crystal  symmetry  functional  remark  ΔE_mix vs. I4/m Ta5As4 and I4/m Ta5Sb4 [meV per atom]
Ta5Sb2As2  C2/m, No. 12  r²SCAN+rVV10  doubtful: it includes the strain energy of another functional's geometry  -17.42